First-principles data

Calculations on RuCo2Ni2Si10 (R3m) with SevenNet-l3i5 (machine-learned potential) yield a Hill shear modulus of 28.07 GPa, a VRH-averaged elastic modulus E of 79.87 GPa, an elastic stiffness coefficient c11 of 203.9 GPa, an elastic stiffness coefficient c12 of 145.4 GPa, an elastic stiffness coefficient c13 of 156.2 GPa and an elastic stiffness coefficient c33 of 229.1 GPa.
With SevenNet-0 (machine-learned potential), we obtain for NiNbSi (Imm2, no. 44) a Hill shear modulus of 44.48 GPa, a VRH-averaged elastic modulus E of 122.9 GPa, an energy relative to the Pnma phase of 75.69 meV per atom, a polycrystalline Poisson's ratio ν (Hill average) of 0.381, a polycrystalline P-wave velocity of 5.660 km s⁻¹ and an isotropic aggregate V_S of 2.480 km s⁻¹.
With MACE-MPA-0 (machine-learned potential), we obtain for CdAg₂GeO₃Se (Cm, no. 8) a Hill shear modulus of 12.43 GPa, a VRH-averaged elastic modulus E of 34.83 GPa, a polycrystalline Poisson's ratio ν (Hill average) of 0.401, a polycrystalline P-wave velocity of 3.474 km s⁻¹, an isotropic aggregate V_S of 1.412 km s⁻¹ and a Debye temperature from elastic wave velocities of 183.1 K.
With PET-OMat-S (machine-learned potential), we obtain for Ta5Nb4 (I4/mmm) a Hill shear modulus of 20.21 GPa, a VRH-averaged elastic modulus E of 58.42 GPa, an elastic stiffness coefficient c11 of 226.9 GPa, an elastic stiffness coefficient c12 of 153.3 GPa, an elastic stiffness coefficient c13 of 153.2 GPa and an elastic stiffness coefficient c33 of 227.1 GPa.